First-principles data

compound & space group & system & method & remark & result \\
\hline
Ta at the (112̄4)[11̄00] symmetric tilt grain boundary of hcp Ru & - & 0.65 nm² per solute atom & r2SCAN & not checked against measurements; the host has moments that may be an artifact & free-surface segregation energy, ΔE_seg^FS, relative to substitutional solute in bulk Ru, with the solute where cleavage leaves it (negative = segregation favored) -0.34 eV \\
polar orthorhombic (Pca21) ZrO₂ with Mg on 6.25% of the cation sites and compensating vacancies on 3.12% of the O sites & - & (001) film, εxx = εyy = +2%, single SQS cell (Zr₃₀Mg₂O₆₂) & PBEsol & not checked against measurements & a-axis lattice parameter 5.332 Å; unit-cell edge b 5.157 Å; c 5.026 Å \\
the gas-phase dissociative ionization e⁻ + CHF2CHF2 → CHF2CF2 + H⁺ + 2 e⁻ & - & parent molecule: 1,1,2,2-tetrafluoroethane & r2SCAN-D4//ωB97X-D3(BJ) & - & thermodynamic threshold (T = 0 K) 17.74 eV \\
monoclinic (P21/c) HfO2 with La on 6.25% of the cation sites, Ce on 3.12% of the cation sites and compensating vacancies on 1.56% of the O sites & - & stress-free, one quasi-random Hf29La2CeO63 cell & PBEsol & - & average clamped static dielectric constant 19.9; smallest eigenvalue of the static εr tensor at zero strain change 16.8; middle eigenvalue of the static dielectric tensor at fixed strain 20.7; largest principal static relative permittivity ε^S 22.1 \\
clean NiAl(110) & - & O atom (in CO; bonded to C) of reacted Mo(CO)6 (split into C5MoO5 (on Al and Ni) and CO (on Ni)), surface coverage 1.08 nm⁻² & r2SCAN on r2SCAN+rVV10 geometries & other products may be lower & ground-state QTAIM charge of O -1.13 e; net Bader charge of the core-ionized oxygen atom, core-hole charge included -0.72 e; Bader electrons gained by the adsorbate upon core-hole creation (overestimates the charge transfer) 1.03 \\
cubic silicon & Fd3̄m, No. 227 & Si knock-on, single 17.2 eV recoil event, 4 Si nearest neighbours, 144-atom supercell at 0 K, initial velocity ~3° from [100] and 52° from the vector to one of those neighbours, aimed to miss the Si atom 1.4 Å ahead by 1.9 Å & r2SCAN molecular dynamics & from the last frame, without relaxing & final number of silicon vacancies (V_Si) 1; number of surviving interstitials, off-site atoms and antisites 2; number of atoms relocated to another lattice site of their own species 1; distance between the initial and final positions of the primary knock-on atom (PKA) 5.3 Å \\
(111) superlattice composed of the perovskites SrTiO₃ and SrHfO₃ & - & alternating 2 and 2 cation planes, zero stress, space group Pc & r2SCAN+rVV10 & not checked against measurements & normalised weight w_O at the valence band edge 0.96; Ti-projected weight of the conduction band edge 0.83; Hf-projected weight of the conduction band edge 0.08; O-projected weight of the conduction band edge 0.05 \\
BaMg2Pb2 & P4/nmm & r2SCAN structure & PBEsol & - & specific Sharvin conductance, (001) plane 0.0520 ×10¹⁵ S/m²; specific Sharvin conductance, (100) plane 0.327 ×10¹⁵ S/m²; specific Sharvin conductance, (110) plane 0.284 ×10¹⁵ S/m²; specific Sharvin conductance, (101) plane 0.304 ×10¹⁵ S/m²; specific Sharvin conductance, (111) plane 0.274 ×10¹⁵ S/m² \\
gaseous InCl3(NH3)⁺ & - & doublet, cation of: amminetrichloroindium & ωB97X-D3(BJ) & - & max. Hirshfeld spin on any one Cl atom 0.50; Hirshfeld ρ_spin(NH3) 0.00 \\
Si₃₆F₈O₆₈ model of FSG (SiOF) containing 7 atom % F & - & reaction Si-O + HF → Si-F + H-O of one molecule with one Si-O bond, initial state with the molecule next to one representative site: d(Si–O) = 1.62 Å, ∠Si–O–Si = 150°, attacked Si neighbors 4 O, leaving O neighbors 2 Si & r2SCAN+rVV10 & the glass is a bond-switching model & QTAIM charge of the attacked Si center 3.28 e; Bader charge of the leaving oxygen -1.63 e; Bader charge q of the F from the incoming molecule -0.80 e; net Bader charge on the transferring H 0.75 e \\
decomposition of adsorbed SiHCl₂ to adsorbed SiHCl and adsorbed Cl on the silicon-terminated (101̄1) face of hexagonal MoSi₂ & - & - & r2SCAN+rVV10//rev-vdW-DF2 & not checked against measurements & reaction energy relative to isolated adsorbed species, without coadsorbate interactions -0.86 eV \\
bare Ir(111) & - & surface Ir atom (bonded to 9 Ir, and to Si of the adsorbate; level with the adsorbate-free surface's top heavy atom; one of 2 alike) beside reacted SiBr4 (split into Br2Si (on Ir) and 2 × Br (on Ir)), coverage 0.98 per nm² & r2SCAN ΔSCF on r2SCAN+rVV10 geometries & its lab check passed, but had no case like this; other products may be lower & Ir 4f7/2 binding energy (referenced to the Fermi level, calibrated to one measured line) 60.41 eV; ΔBE(Ir 4f7/2) vs. the substrate peak -0.40 eV; initial-state contribution to the Ir 4f7/2 core-level shift relative to the substrate peak -0.54 eV; Ir 4f7/2 final-state shift vs. the substrate line 0.14 eV \\
gas-phase ion-pair formation e⁻ + Al(vinyl)3 → Al(vinyl)2⁺ + C2H3⁻ + e⁻ & - & - & B2GP-PLYP-D3(BJ)//ωB97X-D3(BJ) & not checked against measurements & thermodynamic threshold (T = 0 K) 9.54 eV \\
amorphous In-Ga-Zn oxide (In:Ga:Zn = 3:1:2) & - & O atom (neighbours Zn at 1.89 Å (which has 4 O), Zn at 1.99 Å (5 O), In at 2.15 Å (5 O), In at 2.39 Å (4 O); 3.57 Å from the defect) at an O vacancy (charge 0; the missing O was bonded to 2 In and 1 Ga; nearest metals In at 1.7 Å, In at 1.9 Å, Ga at 2.3 Å, In at 3.3 Å and In at 3.7 Å), 1 eV broadening, energy scale calibrated to ZnO's measured peak & LAK with a full core hole on r2SCAN geometries & such values missed their lab check; a learned potential made the glass; it may ionize in a larger cell & photon energy at which the O K-edge absorption cross section first reaches 0.25 Mb 531.40 eV; center of mass of the O K-edge XAS spectrum between 528 and 548 eV 538.49 eV; E_peak (O K-edge XAS, peak 1 of 3) 533.5 eV; E_peak (O K-edge XAS, 2nd of 3 peaks) 538.2 eV; O K-edge XANES peak position (peak 3 of 3) 540.6 eV \\
amorphous phase of In-Ga-Zn-O with 3:1:1 cation stoichiometry & - & Ga atom (bonded to 5 O; 3.45 Å from the defect) at interstitial H (charge -1; as H on metal; nearest metals In at 2.0 Å, In at 2.0 Å, In at 2.8 Å, In at 2.9 Å and In at 3.0 Å) & r2SCAN & such values missed their lab check; a learned potential made the glass; usually not the lowest form at this charge; includes a lasting rearrangement of the glass & ⁷¹Ga quadrupole coupling C_Q (eQV_zz/h) 6.4 MHz; asymmetry parameter η of the electric field gradient tensor 0.48 \\
cassiterite (tin dioxide) & - & gallium replacing tin, charge +1, spin 1, about C2v symmetry, nucleus: Sn with 6 O at 2.02 to 2.19 Å, 2.19 Å from the atom with the most spin, mean of 2 alike & HSE06 & the isotropic part lacks core polarization & a_iso(¹¹⁹Sn) 55.9 MHz; ¹¹⁹Sn dipolar hyperfine coupling T (A∥ = a_iso + 2T) 3.04 MHz \\
zinc-blende SiGe & F-43m & B on Ge's site next to a vacancy of Si, an ordered alloy, net spin 2 μB at charge -1 and 1 μB at charge -2 & DD-r2SCAN & the spin is unsure; the pair isn't bound at some charges; such values missed their lab check & vertical emission energy for radiative electron capture at charge state -1 0.14 eV; vertical excitation energy from the defect level to the CBM, initial charge state -2 0.39 eV; Eem for hole capture at q = -2 (vertical, if radiative) 0.70 eV; vertical photoionisation energy for hole release from charge state -1 0.96 eV \\
gas-phase electron-impact dissociative ionization RuH₂ + e⁻ → H⁺ + RuH + 2e⁻ & - & - & CCSD(T)//ωB97X-D3(BJ) & not checked against measurements & thermodynamic threshold (T = 0 K) 16.22 eV \\
amorphous SiO₂ surface bearing 4.1 OH groups per nm² & - & reaction [C4H9O3P]H* + HfCl4 → [C4H9O3P]HfCl3* + HCl at a full inhibitor layer of butylphosphonic acid (bound by BuPO3H2 + OH* → PC4H10O3* + H2O; 3.4 per nm²), surface cell area 1.45 nm², p = 10 Pa & transition-state theory on HSE06-D3(BJ)//r2SCAN+rVV10 & not checked against measurements; an unconfirmed saddle; one patch of a glass that a learned potential made; the slab has a lower form; with estimated vibrations & Arrhenius activation energy referenced to the adsorbed state at 250 °C 0.93 eV; log k (base 10, k in s⁻¹) for the surface reaction from the adsorbed state at 250 °C 4.1; log10 of the reaction probability at 250 °C 0.0 \\
gas-phase ligand exchange Mo(CH2CHCH2)Cp(CO)2 + BH3 → MoHCp(CO)2 + BH2CH2CHCH2 & - & - & transition-state theory with Eckart tunneling on ωB97M-V//ωB97X-D3(BJ) & not checked against measurements & log10 per-collision reaction probability (HPL, 100 °C) -14.8; log10 per-collision reaction probability (HPL, 200 °C) -11.1; log10 per-collision reaction probability (HPL, 300 °C) -9.0; log10 per-collision reaction probability (HPL, 400 °C) -8.1 \\
the reaction CH3C(CH2)O* → CH3C(CH)O* + H* on N/Ti-terminated TiN(100) & - & - & r2SCAN+rVV10//rev-vdW-DF2 & not checked against measurements & reaction energy relative to isolated adsorbed species, without coadsorbate interactions 0.91 eV \\
gas-phase negative ion formation via e⁻ + CClI₂ → CClI + I⁻ & - & - & PBE0-D3(BJ)//ωB97X-D3(BJ) & not checked against measurements & thermodynamic threshold (T = 0 K) -0.97 eV \\
CCHCHCHCC* → CCHCHCHC* + C* on Rh(111) & - & - & RPBE//rev-vdW-DF2 & not checked against measurements & reaction energy relative to isolated adsorbed species, without coadsorbate interactions -0.06 eV \\
monoclinic hafnium oxide & - & complex of silicon replacing hafnium and calcium replacing hafnium, charge -2, C1 symmetry, local vibrational mode: the highest of 2, mainly a stretch of O-Si & r2SCAN & its lab check passed, but had no case like this; the structure may be metastable in r2SCAN & harmonic vibrational frequency shift on substituting ³⁰Si for the defect's ²⁸Si -5.8 1/cm; change in harmonic vibrational frequency on ¹⁸O labelling of one ¹⁶O lying 1.62 Å from the Si of the defect -41.7 1/cm \\
amorphous phase of In-Ga-Zn-O with 2:1:2 cation stoichiometry & - & O atom (neighbours Ga at 1.86 Å (which has 5 O), Ga at 1.91 Å (5 O), In at 2.15 Å (5 O)), quenched, defect-free, sample ID 1, 1 eV broadening applied, energy calibrant: measured ZnO peak & r2SCAN with a full core hole & not checked against measurements; a learned potential made the glass & oxygen K-edge photoabsorption cross section at peak 1 of 3 1.10 Mb; oxygen K-edge photoabsorption cross section at peak 2 of 3 0.86 Mb; peak absorption cross section σ_peak at the oxygen K edge (3rd peak out of 3) 0.76 Mb \\
aqueous [Ge(OH)₄] complex & - & tetrahedral coordination, spin singlet & ωB97M-V/SMD//B3LYP-D4 with 12 explicit outer waters & - & mean net charge of the outer water shell from IAO population analysis 0.11 e \\
gaseous AlH(SiMe3) & - & name: hydrido(trimethylsilyl)aluminium & ωB97X-D3(BJ) & - & Hirshfeld charge of the aluminum atom 0.21 e; Hirshfeld charge on the terminal H atom bonded to the central Al -0.17 e; Hirshfeld charge on the trimethylsilyl ligand -0.04 e; unpaired spin population on aluminum from Hirshfeld analysis 0.77; Hirshfeld spin population on the terminal H atom bonded to the central Al 0.06; Hirshfeld spin population on the trimethylsilyl ligand 0.17 \\
gas-phase dissociative ionization e⁻ + Cu(thd) → Cu + thd⁺ (rearranged) + 2 e⁻ & - & thd: 2,2,6,6-tetramethyl-3,5-heptanedionato & PBE0-D3(BJ)//ωB97X-D3(BJ) & not checked against measurements & thermodynamic threshold (T = 0 K) 9.38 eV \\
a 3-layer stack of WSe2 in AbA CaC AbA stacking & - & sites lettered from the bottom, anions in capitals, doped by two symmetric gates, carriers at 300 K, atoms held fixed & rev-vdW-DF2 & not checked against measurements & proportion of carriers residing in layer 1 from the bottom for a total sheet hole density of 0.3×10¹³ cm⁻² 0.22; proportion of carriers residing in layer 2 from the bottom for a total sheet hole density of 0.3×10¹³ cm⁻² 0.56; proportion of carriers residing in layer 3 from the bottom for a total sheet hole density of 0.3×10¹³ cm⁻² 0.22; fraction of carriers in layer 1 from the bottom at an electron density of 0.3×10¹³ cm⁻² 0.23; fraction of carriers in layer 2 from the bottom at an electron density of 0.3×10¹³ cm⁻² 0.53; fraction of carriers in layer 3 from the bottom at an electron density of 0.3×10¹³ cm⁻² 0.23 \\
gas-phase reaction CH3CH(CH3)CH2CH(CH3)CH3 → CH3CH(CH3)CH2CHCH3 + CH3 & - & - & optB88-vdW//PBE0-D3(BJ) & not checked against measurements & heat of reaction, ΔH, at 298 K 346.4 kJ mol⁻¹ \\
lithium- and tantalum-codoped wurtzite GaN, with 8.33% and 8.33% of cation sites occupied, respectively & - & 0 GPa, Ga₄₀Li₄Ta₄N₄₈ quasirandom supercell, single configuration & r2SCAN+rVV10 & - & mean Bader charge on Ga atoms 1.66 e; mean Bader charge on Li atoms 0.88 e; mean Bader charge on Ta atoms 2.52 e; mean Bader charge on N atoms -1.67 e \\
MoOBr* dissociation to MoBr* + O* at the (110) surface of molybdenum & - & - & rev-vdW-DF2 & this method missed its lab check; further bonds break past the saddle & Ea from the adsorbed reactant 0.35 eV \\